Task: estimate the r2SCAN+U result for ScNi2YO7 [Imma].
Answer: density 5.40 g/cm³ and energy above competing phases 57 meV/atom

Task: estimate the r²SCAN result for MoTiB4 [P6/mmm].
Answer: density 6.03 g/cm³, energy above competing phases 71 meV/atom, cohesive energy 6.56 eV/atom and states at Fermi level 0.36 per eV per atom

Task: estimate the HSE result for V2Ta2Mg2O9 [P-3c1].
Answer: calculated band gap 2.61 eV

Task: estimate the r²SCAN result for a (110)-oriented surface of Sc4Lu2SiS5 [Cmcm].
Answer: surface energy 1.17 J/m2

Experiment gives NiF2 (P42/mnm) a formation enthalpy of -157.5 kcal/mol, or -2.277 eV/atom (298 K).
Task: estimate the r2SCAN+U result for PdF2-type NiF2 [Pa-3].
Answer: formation energy -2.27 eV/atom

Q: What does r2SCAN, for the best-conducting or the mean polarisation give for Mo8O15N [P1] (remark: above a zero of ε1 at 2.11 eV that is too damped to count)?
A: The energy of the lowest plasmon for the best-conducting or the mean polarisation is 11.34 eV.

Q: What does r²SCAN give for SrCu9Al4 [I4/mcm]?
A: The shear modulus is 41 GPa and the Young's modulus is 109 GPa.

Q: What does r²SCAN give for ZnPdSc [Cmcm]?
A: The density is 7.03 g/cm³, the energy above competing phases is -42 meV/atom, the cohesive energy is 3.94 eV/atom and the states at Fermi level is 0.53 per eV per atom.

Task: estimate the r²SCAN result for SnAu2CdSe4 [C2/c].
Answer: net magnetic moment 0.00 μB/atom

Task: estimate the r2SCAN+rVV10 result for Tc4YSi [Cmcm].
Answer: density 8.42 g/cm³, cohesive energy 6.31 eV/atom and states at Fermi level 0.686 per eV per atom

Q: What does r²SCAN give for Si5Se6 [F-43m]?
A: The volume is 26.9 Å³/atom.

Q: What does r²SCAN give for a (102)-oriented surface of stannite-type GaZn2CuSe4?
A: The surface energy is 0.45 J/m2.

Task: estimate the r2SCAN+rVV10 result for Sn2GaGe2 [I4_1/amd].
Answer: spin polarisation of the current, negative for the minority spin 0.00 %, root-mean-square Fermi velocity 6.19 10⁵ m/s, lowest plasma frequency of any direction 3.26 eV, resistivity times mean free path 25.2 10⁻¹⁶ Ω m², resistivity times mean free path, along the best axis 23.1 10⁻¹⁶ Ω m² and resistivity times mean free path, along the worst axis 31.0 10⁻¹⁶ Ω m²

Q: What does Boltzmann equation in PET-MAD, on a structure that the potential relaxed and DFT didn't give for NiO2 [Fd-3m] (temperature: 300)?
A: The share of the lattice thermal conductivity that is tunnelling between modes at 300 K by the Boltzmann equation in a learned potential is 0.66 %, the share of the heat-carrying phonons' scattering that is by four-phonon collisions at 300 K by the Boltzmann equation in a learned potential is 2.5 %, the free path beyond which half of the heat is carried at 300 K by the Boltzmann equation in a learned potential is 222.8 nm, the lattice thermal conductivity along a at 300 K by the Boltzmann equation in a learned potential is 97.39 W/(m K), the lattice thermal conductivity along b at 300 K by the Boltzmann equation in a learned potential is 97.39 W/(m K) and the lattice thermal conductivity along c at 300 K by the Boltzmann equation in a learned potential is 97.39 W/(m K).

Task: estimate the HSE result for wurtzite GeSi.
Answer: calculated least direct gap 1.06 eV, density 3.91 g/cm³ and energy above competing phases 32 meV/atom

Task: estimate the r2SCAN, Reuss's bound at 300 K result for Ga2ZnLi4 [Cmcm].
Answer: Reuss bulk modulus at 300 K by r2SCAN 36.3 GPa

Q: What does r2SCAN+rVV10 give for a (001)-oriented surface of CuBiO2 [P2_1/m]?
A: The ionization energy is 4.39 eV.

Task: estimate the r²SCAN result for Ba3Au3InO6 [R-3m].
Answer: formation energy -1.70 eV/atom

Q: What does r²SCAN give for Zr4Hf3Sc8ZnN16 [R3m]?
A: The density is 6.97 g/cm³, the energy above competing phases is 31 meV/atom, the cohesive energy is 6.74 eV/atom and the states at Fermi level is 0.18 per eV per atom.

Task: estimate the r2SCAN+rVV10 result for SnPtSb2 [P-1].
Answer: formation energy -0.40 eV/atom

Task: estimate the r²SCAN result for Ge3SiO8 [Immm].
Answer: density-of-states mass of the electrons 0.32 mₑ, density-of-states mass of the holes 1.36 mₑ, electrons' least distance to the next band, among the states near their edge 2.23 eV, electron mass in the lightest direction 0.27 mₑ, electron mass in the heaviest direction 0.35 mₑ and distance from the electrons' edge to the other spin's 0.00 eV

Task: estimate the r2SCAN+rVV10 result for Na3Se4 [P-6m2] (remark: the magnetic order is undecided).
Answer: net magnetic moment 0.00 μB/atom

Task: estimate the r²SCAN result for InWO4 [Pnma].
Answer: formation energy -2.02 eV/atom

Task: estimate the HSE result for Zn2CdSb3 [Pnnm].
Answer: calculated band gap 0.35 eV